Calculated properties

| Formula | Space group | Case | Theory | Remark | Surface energy [J/m2] |
|---|---|---|---|---|---|
| (001) Ag2CdSnTe3S surface | Cm, monoclinic | - | r²SCAN+rVV10 | may be polar | 0.73 |
| FePO4 (iron phosphate) | Imma, orthorhombic | (010)-oriented surface | r²SCAN+U | may be polar | 0.99 |
| (001) Mn4Fe3Al surface | Immm, orthorhombic | - | DFT-r2SCAN | - | 2.25 |
| (001) AgZnInSe3 surface | I-42d, tetragonal | - | DFT-r2SCAN | - | 0.44 |
| (110) LaRh3P surface | P4mm, tetragonal | - | DFT-r2SCAN | - | 1.60 |
| (102) gamma-TiCu surface | - | - | DFT-r2SCAN | - | 2.15 |
| (001) Hg3BeS4 surface | I-42m, tetragonal | - | DFT-r2SCAN | - | 0.29 |
| (40-1) Y2Bi2O surface | C2/m, monoclinic | - | r²SCAN+rVV10 | - | 0.81 |